Compound, Symmetry, System, observed, Functional, Remark, Result
Li1 O8 Ta3, "P21/c, monoclinic", -, -, DFT-r2SCAN, -, E_form -3.04 eV atom⁻¹
Ag2CdGeTe2Se2, C2, self-trapped hole, -, r2SCAN+rVV10, no self-trapped carrier was found, self-trapping energy 0.00 eV
MgSi0.25Ge0.75N2, Pna21, random alloy, -, DFT-HSE06, -, calculated band-gap energy 4.54 eV
Cr1 In1 O4, "Cmcm, orthorhombic", "(001) facet, outermost layer a half-occupied layer of In, subsurface O, from the bulk band edges", -, r2SCAN+U, -, VBM depth below vacuum 5.90 eV
Bi1 La4 Pt2, "Cmcm, orthorhombic", "(010) facet, outermost layer a half-occupied layer of La, subsurface La", -, DFT-r2SCAN, -, workfunction 2.73 eV
cubic perovskite SrTiO3, -, Ru-on-Sr substitution (Ru_Sr), -, r2SCAN with HSE06 band edges, "further charges may be stable; The perfect crystal gains by a distortion that a defect or a carrier set off in the larger supercell, so it is probably unstable at 0 K, and these numbers are for the undistorted form", charge-state transition level (+3/+4) referenced to the VBM 0.73 eV; charge-state transition level (+3/+4) under the CBM 2.61 eV; charge-state transition level (+2/+3) referenced to the VBM 1.17 eV; charge-state transition level (+2/+3) under the CBM 2.17 eV; charge-state transition level (+1/+2) referenced to the VBM 1.77 eV; charge-state transition level (+1/+2) under the CBM 1.57 eV
Ba2 La1 O6 Ta1, "P21/c, monoclinic", "F-on-O substitution (F_O), 4e site, x = 0.2, y = 0.0, z = 0.27, in the growth limit that most favours the defect", -, r2SCAN with HSE06 band edges, further charges may be stable, defect formation energy E^f for a mid-gap Fermi level -0.85 eV
La2 Mo3 O12, "P-421m, tetragonal", -, "La2 Mo3 O12 (monoclinic, C2/c): formation enthalpy -2.636 eV/atom", DFT-r2SCAN, -, E_form -2.72 eV atom⁻¹